Simulation summary

When Gd1 Na1 S2 (No. 166) is calculated with PBEsol+U+SOC, the largest atomic spin magnetic moment is 6.827 Bohr magnetons and the maximum magnitude of the site-projected orbital moment is 0.007 Bohr magnetons.